Simulation summary

When MoTa$_4$SSe$_9$ [R3m, #160] ((0001) in-plane biaxial strain of +2.4%) is calculated with r²SCAN+rVV10, the lattice constant a is 3.495 Å, the lattice constant c is 95.41 Å, the density is 7.714 g/cm³, the mean distance to the nearest neighbour is 2.584 Å, the shortest distance from S to its first shell of neighbours is 2.496 Å and the longest distance from S to its first shell of neighbours is 2.496 Å.